First-principles data

- GaN, substitutional Li on the Ga site, charge -1, spin 1/2, about C3v symmetry, nucleus: Ga with 4 N at 1.88 to 1.97 Å, 3.87 Å from the atom with the most spin, mean of 6 alike: r2SCAN on HSE06 geometries (remark: the isotropic part lacks core polarization; in a test radical the isotropic part was over 25% off the all-electron value) Fermi contact term for ⁶⁹Ga -7.36 MHz, ⁶⁹Ga anisotropic hyperfine parameter b (A∥ = a + 2b) 0.32 MHz
- BaZn2Sn2 (P4/nmm, no. 129), r2SCAN structure: HSE06 + Boltzmann transport with a constant relaxation time (remark: the same calculation in r2SCAN missed its lab check on Hall coefficients for a constant mean free path; may not be converged; so anisotropic that a polycrystal's value can lie far from the mean) initial slope dρ_H/dB of the ordinary Hall resistivity for B ∥ a at 295 K (negative if electron-like) 3.67 ×10⁻¹⁰ m³/C, low-field ordinary Hall coefficient RH at 295 K for B ∥ c 0.669 ×10⁻¹⁰ m³/C, low-field ordinary Hall constant at 295 K, averaged over field directions (positive if hole-like) 2.67 ×10⁻¹⁰ m³/C
- an O dangling bond (backed by two Al) with added H near the interface of amorphous Al2O3 on monolayer MoS2, 2.1 Å into the amorphous Al2O3 from interface 2: HISS (remark: one site in one model; a lower structure may be missing; not checked against measurements) passivation reaction energy (negative if exothermic) exchanging atoms with H2 molecules (Fermi level at mid-gap of monolayer MoS2) -2.54 eV
- the gas-phase reaction Hdmap → CH3N(CH3)CH2CHCH2 + H2O, Hdmap: 1-dimethylamino-2-propanol: ωB97M-V//PBE0-D3(BJ) (remark: this method missed its lab check on main-group barriers) activation enthalpy at 298 K (one step) 271.5 kJ mol⁻¹